1. B3C2Gd2 (Cmmm, no. 65), +1.5% uniaxial strain along [001]: DFT-PBEsol magnetic moment per atom 2.03 μB per atom
2. barium chromate(V) (R-3m, no. 166), +1.5% biaxial strain in the (10-10) plane: MS-PBEl magnetic moment per atom 0.15 μB per atom
3. AlCo4Ni3 (P4/mmm, no. 123), on the lattice of Ti3Co4Al: LDA (VWN) magnetic moment per atom 0.96 μB per atom
4. Ba2MnMoO6 (Fm-3m, no. 225): AK13 (remark: doubtful: the result may owe much to the strain of another method's geometry) magnetic moment per atom 0.44 μB per atom
5. ErPtSb (P42/mmc): r2SCAN+SOC magnetic moment per atom 0.92 μB per atom
6. Mn2S4Ti (Cm, no. 8), +0.8% biaxial strain in the (001) plane: DFT-r2SCAN magnetic moment per atom 1.43 μB per atom
7. perovskite yttrium orthochromite, +1.6% uniaxial strain along [100], other dimensions held: vdW-DF (remark: not the ground state) magnetic moment per atom 0.60 μB per atom
8. H4CoNBr3 (P63): DFT-HSE06 magnetic moment per atom 0.33 μB per atom